Calculated properties

HSEsol run on Zn3CdO4 (space group I-42m, No. 121), (100) face, thickness t = 4.7 Å finished: VBM depth below vacuum = 6.89 eV
PBEsol run on Ge6STe5 (space group Pm), neutral Te vacancy (site 4 of 5), 24-atom cell, from the pure elements (remark: doubtful) finished: defect formation enthalpy ΔHf = 1.58 eV
SG4 run on PdMgF6 (space group R-3, No. 148) (remark: doubtful: it includes the strain energy of another functional's geometry) finished: ΔEf = -2.05 eV/atom
r2SCAN+rVV10 run on CrAsO4 (space group Pnma, No. 62) finished: maximum local spin moment = 2.535 μ_B
PET-MAD-S 1.6 (machine-learned potential) run on Mg4LaIr2 (space group P42/mnm) finished: mean atomic volume = 20.3 A^3/atom
MACE-MPA-0 (machine-learned potential) run on FeCa4O5 (space group I4/m, No. 87), (100) face, thickness t = 7.3 Å finished: surface energy σ = 0.92 J/m^2
HSE06 run on Rb4OBr2 (space group I4/mmm, No. 139) finished: ΔEf = -1.50 eV/atom
MS1 run on PdPt8, (110) film, t_film ≈ 12 Å, surface ∥ parent {100}_cubic, outermost Pt → Ir finished: work function = 5.81 eV
HSE06 run on CoFe3Mn (space group Cm, No. 8) finished: magnetization M = 2.74 μ_B/atom
MS0 run on Pt3Pd5 (space group R-3m), Ni substituting for Pd (site 3 of 3), 1 in 20 (remark: doubtful: it includes the strain energy of another functional's geometry) finished: substitution energy E_sub = -0.62 eV
MS-B86bl run on Sr2OTe (space group Cmcm, No. 63), (110) face, thickness t = 8.1 Å finished: theoretical bandgap = 2.56 eV
PBEsol run on β1-Ni3Si, (311) face, thickness t = 7.3 Å finished: work function = 4.77 eV
PBEsol run on HoIn3 (space group Pm-3m) finished: spin polarization near the Fermi level = -73.75 %, maximum local spin moment = 3.598 μ_B; vs measured: ordered moment = 9 μB (for Ho, 4.2 K)
r2SCAN run on VMo3 (space group Immm), (010) surface, 4.4 Å film finished: DOS within ~0.2 eV of EF = 1.279 states/eV per atom
rVV10 run on Mo2WZrS8 (space group P-6m2, No. 187), neutral v_S center (site 2 of 4), 36-atom supercell finished: DOS within ~0.4 eV of EF = 0.187 states/eV per atom
PBEsol run on Zn2IrTa (space group F-43m, No. 216), Ni_Zn center (next to 4 Ir and 4 Zn), 1 in every 16 substituted (remark: doubtful) finished: total spin magnetic moment of the cell = 0.264 μ_B, maximum local spin moment = 0.067 μ_B
optB88-vdW run on Y8PtSe3S4 (space group R-3m), neutral H interstitial, 32-atom cell finished: DOS within ~0.4 eV of EF = 0.429 states/eV per atom
MS0 run on Ba2RuAlO6 (space group R-3m), neutral O vacancy (site 2 of 2), 40-atom cell (remark: not the ground state) finished: total spin magnetic moment of the cell = 10 μ_B, maximum local spin moment = 1.870 μ_B
LDA run on Mo2Nb2S3Se5 (space group Cm, No. 8), sheet, 2-layer finished: theoretical bandgap = 0.00 eV
r2SCAN run on W5V2, (001) film, t_film ≈ 14 Å, surface ∥ parent {310}_cubic, outermost W → Mo finished: work function = 3.67 eV
r2SCAN run on Zn3Rh4Sb (space group I4/mmm, No. 139), (100) face, thickness t = 8.6 Å finished: DOS within ~0.2 eV of EF = 0.452 states/eV per atom
optPBE-vdW run on MoTa3 (space group Pmma, No. 51), (100) face, thickness t = 11.5 Å finished: theoretical bandgap = 0.00 eV
PET-OMat-S (machine-learned potential) run on ZnHgCd2S4 (space group P-4m2, No. 115), N_S center (next to 2 Cd and 2 Hg), 1 in every 16 substituted finished: substitution energy E_sub = 3.14 eV
r2SCAN run on Ga3Y (space group Pm-3m, No. 221), (111) face, thickness t = 14.6 Å finished: surface energy σ = 0.92 J/m^2
B3LYP run on LiMnO2 (space group Fddd), Zn substituting for Li, 1 in 8 finished: theoretical largest energy gap near the Fermi level = 2.409 eV, theoretical gap between the highest occupied and lowest unoccupied levels = 2.409 eV, total spin magnetic moment of the cell = 1 μ_B, maximum local spin moment = 4.272 μ_B
r2SCAN run on Rh2PdSn (space group I4/mmm) finished: DOS within ~0.4 eV of EF = 1.067 states/eV per atom
BEEF-vdW run on ThK4O4 (space group C2/m, No. 12), neutral Th_K center (4-fold site), 27-atom supercell (remark: doubtful) finished: total spin magnetic moment of the cell = 0.333 μ_B, maximum local spin moment = 0.034 μ_B
r2SCAN+rVV10 run on HfTiV2O8 (space group Cmmm) finished: magnetization M = 0.17 μ_B/atom
r2SCAN run on AlCuCoRu (space group F-43m, No. 216), (110) face, thickness t = 4.1 Å finished: magnetization M = 0.73 μ_B/atom
HSE06 run on thortveitite-type In2Ge2O7 (space group C2/m), Si substituting for Ge, 10% Si finished: length of lattice vector a = 6.655 Å, lattice constant b = 8.831 Å, cell parameter along the c axis = 4.928 Å, average of the 4 shortest interatomic distances from the doping site = 1.633 Å, change in cell volume per atom = -0.911 %
HSE06 run on TiV2Sb (space group P42/mmc), neutral V vacancy, 32-atom cell finished: DOS within ~0.4 eV of EF = 0.732 states/eV per atom
PBEsol run on Mo2Si3Ge (space group Amm2, No. 38), (010) face, thickness t = 6.8 Å finished: work function = 4.30 eV